ωB97X-D3(BJ) run on gaseous SiH2(NH2)2, name: diaminosilane finished: zero-point energy EZP = 1.892 eV
ωB97X-D3(BJ) run on gaseous Zn(tBu)2, name: bis(tert-butyl)zinc finished: zero-point energy EZP = 6.586 eV
ωB97X-D3(BJ) run on gaseous HfCl(OMe)3⁻, doublet, anion of: chlorotrimethoxohafnium (remark: the ion is at best metastable) finished: zero-point energy EZP = 3.379 eV
ωB97X-D3(BJ) run on gaseous Hf(OMe)4(NCMe), name: (acetonitrile)tetramethoxohafnium finished: zero-point energy EZP = 5.786 eV
ωB97X-D3(BJ) run on gaseous Ru(C6H6)(cod)⁻, doublet, anion of: (benzene)(1,5-cyclooctadiene)ruthenium (remark: the ion is at best metastable) finished: zero-point energy EZP = 7.681 eV
ωB97X-D3(BJ) run on gaseous HfEt(NMe2)2⁻, singlet, anion of: bis(dimethylamido)(ethyl)hafnium (remark: more diffuse functions might bind the anion more) finished: zero-point energy EZP = 6.096 eV
ωB97X-D3(BJ) run on gaseous TeCl(NMe2), name: chloro(dimethylamido)tellurium finished: zero-point energy EZP = 2.287 eV
ωB97X-D3(BJ) run on gaseous MoSCl3⁺, singlet, cation of: trichlorosulfidomolybdenum finished: zero-point energy EZP = 0.184 eV, lowest harmonic vibrational wavenumber = 127 cm^-1, harmonic wavenumber of the highest-frequency mode = 679 cm^-1